DFT results

compound, symmetry, method, density of states N(E) averaged over approximately EF ± 0.4 eV [states/eV per atom], largest on-site spin moment [μ_B]
CaPdCoAs₂, "P4̄m2, No. 115", optB86b-vdW, 0.676, 1.153